## pristine rhodium (111) substrate, surface Rh atom (bonded to 9 Rh, and to C and Ga of the adsorbate; 0.2 Å above the adsorbate-free surface's top heavy atom) beside reacted GaMe3 (split into CH3Ga (on Rh) and 2 × CH3 (on Rh)), surface coverage 1.01 nm⁻²
r2SCAN on r2SCAN+rVV10 geometries results
remark: other products may be lower
ground-state Bader charge of Rh: -0.03 e
Bader atomic charge q(Rh) in the core-hole final state, hole charge counted: -0.13 e

## Mo(110), with half a layer of O in threefold hollows (2×1), surface Mo atom (bonded to 2 O and 10 Mo, and to C of the adsorbate; 1.0 Å below the adsorbate-free surface's top heavy atom) beside intact adsorbed tricarbonyl(1,3-cyclohexadiene)ruthenium, coverage 0.89 per nm²
PBEsol ΔSCF on r2SCAN+rVV10 geometries results
remark: its lab check passed, but had no case like this; at best metastable, as a reacted form is lower
BE(Mo 3d5/2) relative to the Fermi edge with single-line experimental calibration: 228.19 eV
Mo 3d5/2 core-level shift with respect to the substrate line: 0.29 eV

## amorphous In-Ga-Zn oxide (In:Ga:Zn = 3:2:1), O atom (bonded to 2 In and 2 Zn; 3.02 Å from the defect) at an O vacancy holding two H (charge 0; as two H on metals; the missing O was bonded to 2 In, 1 Ga and 1 Zn; nearest metals Zn at 1.9 Å, Ga at 2.1 Å, In at 2.5 Å, In at 3.1 Å and In at 3.6 Å)
r²SCAN results
remark: such values missed their lab check; a learned potential made the glass
¹⁷O quadrupole coupling constant (C_Q): 1.58 MHz
electric field gradient asymmetry parameter: 0.89

## the reaction PH* → H* + P* on Al/Co-terminated CoAl(110)
rev-vdW-DF2 results
remark: this method missed its lab check; the saddle is mainly another motion than the bond's breaking
barrier height from the adsorbed reactant to the transition state: 0.42 eV